Calculated properties

nickel disulfide (NiS$_{2}$) (P2$_{1}$/c), sheet, 2 ML
functional: optB88-vdW
calculated band gap: 0.4 eV
expt.: bulk NiS2 (Pa-3): band gap = 0.27 eV